[r²SCAN] LaPd4Ga2Al (R-3m): imaginary part of the dielectric constant due to interband transitions at 0.5 eV = 90, imaginary part of the dielectric constant due to interband transitions at 0.75 eV = 42, imaginary part of the dielectric constant due to interband transitions at 1 eV = 30, imaginary part of the dielectric constant due to interband transitions at 1.25 eV = 25, imaginary part of the dielectric constant due to interband transitions at 1.5 eV = 17, imaginary part of the dielectric constant due to interband transitions at 2 eV = 8.1